Simulation summary

When the ZrMoSi(210) surface [Pnma] is calculated with r2SCAN, the vacuum work function is 4.32 eV.
We ran r2SCAN on the Li₂SrAg₂Sb₂(0001) surface [R-3m] and found that its vacuum work function is 2.52 eV.
When the (111) surface of Mo2Si [I4/mcm] is calculated with r2SCAN, the vacuum work function is 4.28 eV.
When the Rh₂ZrSi(121) surface [Pnma] is calculated with r2SCAN, the vacuum work function is 4.25 eV.
We ran r2SCAN on the KAu₃Cd₂(100) surface [Cmcm] and found that its vacuum work function is 3.20 eV.
When the (10-11) surface of Ag3In2 [P-3m1] is calculated with r2SCAN, the vacuum work function is 4.18 eV.
We ran r2SCAN on the LaTi₄N₆(130) surface [Cmcm] and found that its vacuum work function is 2.63 eV.
When the TiTe₃(001) surface [P2₁/m] is calculated with r2SCAN+rVV10, the vacuum work function is 4.83 eV.
We ran r2SCAN on the Nb₆AlSb(321) surface [Pm-3] and found that its vacuum work function is 3.84 eV.
We ran r2SCAN on the Mn₃Fe(112) surface [Immm] and found that its vacuum work function is 4.62 eV.
We ran r2SCAN on the HoCd₃Pb(151) surface [Cmmm] and found that its vacuum work function is 3.84 eV.
We ran r2SCAN on the Nb₅Si₄(110) surface [P4₁2₁2] and found that its vacuum work function is 4.55 eV.
We ran r2SCAN on the Zr₅TiN₆(131) surface [C2/m] and found that its vacuum work function is 2.20 eV.
We ran r2SCAN on the Sc₄NbN₅(001) surface [I4/m] and found that its vacuum work function is 2.33 eV.
We ran r2SCAN on the Gd₄SiS₃(100) surface [I4/mmm] and found that its vacuum work function is 2.78 eV.
When the Nd₅Pd₂O₁₂(11-2) surface [C2/m] is calculated with r2SCAN, the vacuum work function is 5.53 eV.
We ran r2SCAN on the MgAg₆Sn(101) surface [P4/mmm] and found that its vacuum work function is 4.11 eV.
When the Ge₃SbTe₆(10-2) surface [P2₁/m] is calculated with r2SCAN+rVV10, the vacuum work function is 4.63 eV.
We ran r2SCAN on the TbCd₃(0001) surface [P6₃/mmc] and found that its vacuum work function is 3.80 eV.
When the A15 V₃Co(210) surface (nonmagnetic calculation) is calculated with r2SCAN, the vacuum work function is 4.25 eV.
We ran r2SCAN+rVV10 on the SrPd₂Bi₂(11-2) surface [P2₁/m] and found that its vacuum work function is 3.99 eV.
We ran r2SCAN on the (100) surface of Sc5O2 [C2/c] and found that its vacuum work function is 3.01 eV.
When the BiSc₂O₂(103) surface [I4/mmm] is calculated with r2SCAN, the vacuum work function is 3.76 eV.
We ran r2SCAN on the Mo₃N₂(001) surface [C2/m] and found that its vacuum work function is 5.39 eV.
When the Zr₄BN(110) surface [Imma] is calculated with r2SCAN, the vacuum work function is 3.60 eV.
We ran r2SCAN on the W₅Si₃N(0001) surface [P6₃/mcm] and found that its vacuum work function is 4.44 eV.
We ran r2SCAN on the CuAl2-type Zr₂Ni(310) surface (nonmagnetic calculation) and found that its vacuum work function is 3.60 eV.
We ran r2SCAN on the PdCu₅Al₂(010) surface [Pbam] and found that its vacuum work function is 4.50 eV.
We ran r2SCAN on the Zr₂GeTe(10-12) surface [P6₃/mmc] and found that its vacuum work function is 3.32 eV.
We ran r2SCAN on the (210) surface of Nb3Co [Pm-3n] and found that its vacuum work function is 4.04 eV.
We ran r2SCAN+rVV10 on the (013) surface of Y3NiSn2 [Pnma] and found that its vacuum work function is 3.82 eV.
When the SrGe₂(213) surface [I4₁/amd] is calculated with r2SCAN, the vacuum work function is 3.13 eV.